DFT results

With GFN1-xTB (tight binding), we obtain for Y(Ti) in Se4Ti3 [No. 176] (1 in 12) a DOS near EF (about ±0.4 eV) of 2.725 states/eV per atom.
With r2SCAN+D3(BJ), we obtain for Mo2Se3Te [C2/m] a harmonic average of the effective mass of holes over crystal directions of 1.131 m0.
Calculations on Fe substituting for Ni (site 2 of 3) in CaHf2Ni9 [C2/m] (1 in 27) with DFT (PBEsol) yield a DOS near EF (about ±0.4 eV) of 0.959 states/eV per atom, a spin polarization around the Fermi energy of -14.34 %, a M_tot per cell of 5.373 Bohr magnetons and a maximum local spin moment of 2.783 Bohr magnetons.
Calculations on Ca4PdAu2Ag [R-3m] with PET-OMat-S (machine-learned potential) yield a frequency of the lowest Γ-point optical mode (negative values denote imaginary frequencies) of 39.80 1/cm.
With DFT (PBEsol), we obtain for Co3Cu4(11-20) [No. 160] (5.0 Å film) a surface formation energy of 2.33 J m⁻².
With r2SCAN+rVV10, we obtain for neutral Al(Cu) (next to 4 Al, 6 Cu and 2 Ni) in Al2Cu5Ni [No. 123] (32-atom cell, from the pure elements) a defect formation energy of -0.51 eV.
Calculations on NbMoO4 [I-4m2] with r2SCAN meta-GGA yield a ΔEf of -2.34 eV atom⁻¹.
With vdW-DF-C09, we obtain for Ir(Al) in purple gold (Al2Au) (1 in 16) a DOS near EF (about ±0.4 eV) of 0.350 states/eV per atom.